DFT results

dissociation of adsorbed CH$_3$CH$_2$I into adsorbed CH$_3$CHI and H on Mo(110) with 1.7 preadsorbed ethylbenzene molecules per nm², 1.75 nm² cell, PhEt: ethylbenzene | harmonic transition-state theory on rev-vdW-DF2 (remark: this method missed its lab check on clean surfaces' barriers; the barrier may be far too high, as the path may not begin at the reactant's lowest pose; the layer rearranges into a higher form than its reference, and a lower one may exist; the search may have missed a lower arrangement of the layer; the path may rise further; any barrier to entering the layer is left out; only an estimate, as no saddle converged; further bonds break past the saddle) | log10(reaction probability per collision from the gas) at 300 °C, site blocking by the layer ignored: -6.6
reaction Ru(cymene)(tmm)* → Ru(cymene)* + tmm* on Ru(0001) precovered with 7.5 O per nm², 1.59 nm² cell, cymene: p-cymene, tmm: trimethylenemethane | harmonic transition-state theory on r2SCAN+rVV10//rev-vdW-DF2 (remark: the same calculation in rev-vdW-DF2 missed its lab check on clean surfaces' barriers; any barrier to entering the layer is left out; only an estimate, as no saddle converged; may be too fast, as any rise to the separated fragments isn't counted) | log10(reaction probability per collision from the gas) at 300 °C, site blocking by the layer ignored: 0.0